## 4H-SiC (P63mc), Be on Si's site next to P on C's site, 4H polytype, charge +1, on the Si site with 4 C at 1.89 to 1.90 Å and the C site with 4 Si at 1.89 Å, atom: Si with 3 C at 1.85 to 1.88 Å and 1 P at 2.19 Å, 2.2 Å from the defect
r2SCAN ΔSCF results
remark: such values missed their lab check; the ground state's spin is unsure; the frozen core may make Si's shifts 10 to 20% too large
initial-state part of the Si 2p shift (relative to the same site in the perfect crystal): 0.42 eV